Simulation summary

compound & space group & functional & colour CIELAB (L*) & colour CIELAB (a*) & colour CIELAB (b*) & colour CIELAB (C*) \\
\hline
CoPt4 & I4/m & r2SCAN meta-GGA & 86 & -1 & 2 & 2 \\
Nb3RuIr2 & Cmmm & r2SCAN meta-GGA & 82 & -2 & -3 & 4 \\
Ta2Fe3Sn & P63/mmc & r2SCAN meta-GGA & 78 & -2 & 3 & 4 \\
ZrCu3Al2 & P6/mmm & r2SCAN meta-GGA & 73 & 2 & 6 & 6 \\
CaMg5Sn6 & C2/m & r2SCAN meta-GGA & 84 & 2 & -4 & 4 \\
Ca3Pt2Ga9 & Immm & r2SCAN meta-GGA & 81 & 0.00 & 3 & 3 \\
Mn3Fe & Cmcm & r2SCAN meta-GGA & 80 & 1 & 0.00 & 1 \\
Sc4Rh2Au & R-3m & r2SCAN meta-GGA & 75 & -1 & 16 & 16 \\
BaSrCu2As4 & Amm2 & r2SCAN meta-GGA & 69 & 4 & 6 & 7 \\
Rh2Bi3 & P63/mmc & r2SCAN meta-GGA & 82 & 3 & 10 & 10 \\
Zr2Au3 & I4/mmm & r2SCAN meta-GGA & 73 & 4 & 1 & 4 \\
SrLa2Ir9 & R-3m & r2SCAN meta-GGA & 83 & 2 & 2 & 3 \\